Simulation summary

[PW6B95-D3(BJ)//ωB97X-D3(BJ)] prereactive complex in the gas-phase abstraction reaction of Cl atoms with W(CH₃)₆ forming W(CH₂)(CH₃)₅ and HCl, calculated as a doublet (remark: not checked against measurements): enthalpy at 298 K relative to the separated reactants = -48.6 kJ/mol